When Ag2ZnSnS4 (Pc) is calculated with DFT-r2SCAN, the D_calc is 4.759 g cm⁻³, the average nearest-neighbour interatomic distance is 2.396 Å, the a-axis length is 6.614 Å, the lattice constant b is 6.834 Å, the c lattice constant is 10.49 Å and the angle between the a and c axes of the conventional cell is 129.0 °. In the lab, Ag2ZnSnS4 (pirquitasite, I-4) shows a density of 4.822 g/cm³ (X-ray density, natural mineral).
When LaIr2B2N (I4/mmm, #139) (+0.8% uniaxial strain along [001]) is calculated with DFT-PBEsol, the lowest q = 0 optical phonon frequency ν_opt (minus sign if imaginary) is 104.8 cm^-1.
When Ca3La4O9 (R32, #155) is calculated with DFT (LDA), the harmonic mean of the directional hole effective masses is 2.742 m_0.
We ran DFT-r2SCAN on TiVTa2C4 (P2/m, #10) and found that its density of states within about 0.2 eV of the Fermi energy is 0.400 states/eV per atom.
When Sc2InN (P63/mmc) is calculated with DFT-PBEsol, the intrinsic resistivity at 300 K is 18.1 micro-ohm cm.
When Ir4Cu3 (R3, #146) (at 5 GPa) is calculated with SCAN+rVV10, the volume per atom is 12.5 Å³/atom.
We ran DFT-HSE06 on HfZrCrN3 (C2, #5) and found that its net spin moment is 0.47 μ_B/atom.
When MgSc2SnN4 (I-42m, #121) is calculated with N12, the conduction-band effective mass is 0.36 m_0.
We ran DFT-HSE06 on GeSi2N4 (Fd-3m) (at 5 GPa) and found that its computed band gap Eg is 4.87 eV.
We ran DFT-PBEsol on MgZnO2 (Cmmm, #65) (at 4.5 GPa) (remark: without LO-TO splitting) and found that its top zone-centre optical mode is 634 cm^-1.
We ran DFT-r2SCAN on tetragonal PbTiO3 (P4mm) (+1.5% uniaxial strain along [110]) and found that its elastic strain energy is 1.544 meV/atom and its σ (uniaxial, tension positive) is 2.148 GPa.
We ran r²SCAN+rVV10 on Cs2TaSBr5 (I4mm, #107) and found that its formation energy is -1.76 eV atom⁻¹.
When TaNbCo6Al4 (I4/mmm, #139) is calculated with DFT-r2SCAN, the lowest q = 0 optical phonon frequency ν_opt (minus sign if imaginary) is 106.1 cm^-1.
When scheelite-type YAsO4 (I4_1/a, #88) is calculated with DFT-r2SCAN, the conduction-band effective mass is 0.49 m_0.
We ran r²SCAN+SOC on Ir2PbGe (P-6m2, #187) and found that its formation energy referenced to the P63/mmc phases of IrPb and IrGe is 65.82 meV/atom.
We ran DFT (LDA) on Cd3ZnS3Te (Pm, #6) (remark: doubtful: it includes the strain energy of another functional's geometry) and found that its formation energy is -0.61 eV atom⁻¹.